Task: estimate the rev-vdW-DF2 result for In substituting for one Rh atom at a depth of 1.2 Å in Rh(110).
Answer: height of In above the clean surface's top atoms -0.97 Å, displacement of In from the lattice site 0.23 Å, distance from In to the nearest Rh 2.68 Å, Bader charge of In 0.70 e and largest displacement of a host atom 0.17 Å